[LAK on r²SCAN geometries] GaAs (F-43m) with Ca on 3.12% of the Ga sites (6.9×10²⁰ cm⁻³), periodic array of neutral dopants, at the undoped r2SCAN lattice, no spin-orbit coupling (remark: not checked against measurements): number of free holes contributed by each dopant atom = 1
[TASK on r²SCAN geometries] BAs (F-43m) with Zn on 6.25% of the B sites (2.3×10²¹ cm⁻³), periodic array of neutral dopants, at the undoped r2SCAN lattice, no spin-orbit coupling (remark: not checked against measurements): number of free holes contributed by each dopant atom = 1
[LAK on r²SCAN geometries] Hg-substituted GaAs (F-43m, Ga-site dopant fraction 6.25%, dopant concentration 1.4×10²¹ cm⁻³), periodic dopants in charge state q = 0, undoped lattice parameters from r2SCAN, w/o SOC (remark: not checked against measurements): number of free holes contributed by each dopant atom = 1
[HSE06 on r²SCAN geometries] F-43m InSb containing 4.5×10²⁰ cm⁻³ of Be_In defects (3.12% of In sites), neutral dopant repeated periodically, cell clamped at the dopant-free r2SCAN+rVV10 lattice, SO coupling ignored (remark: not checked against measurements): number of free holes contributed by each dopant atom = 1, calculated host Eg without dopants = 0.317 eV
[TASK on r²SCAN geometries] Ge-substituted BP (F-43m, P-site dopant fraction 3.12%, dopant concentration 1.3×10²¹ cm⁻³), periodic dopants in charge state q = 0, undoped lattice parameters from r2SCAN, w/o SOC (remark: not checked against measurements): number of free holes contributed by each dopant atom = 1
[TASK on r²SCAN geometries] Ca-substituted GaAs (F-43m, Ga-site dopant fraction 6.25%, dopant concentration 1.4×10²¹ cm⁻³), periodic dopants in charge state q = 0, undoped lattice parameters from r2SCAN, w/o SOC (remark: not checked against measurements): number of free holes contributed by each dopant atom = 1